compound & space group & method & remark & hole mass (harmonic mean over directions) [m_e] \\
\hline
ordered PbZr₀.₅Ti₀.₅O₃ & Pmm2, #25 & r²SCAN+rVV10 & doubtful & 0.537 \\